First-principles data

Compound & Symmetry & Functional & Remark & ΔE_mix vs. R-3 MgGeO3 and R-3 MgHfO3 [meV atom⁻¹] \\
\hline
Mg2HfGeO6 & R3 & WC & doubtful: it includes the strain energy of another functional's geometry & 32.64 \\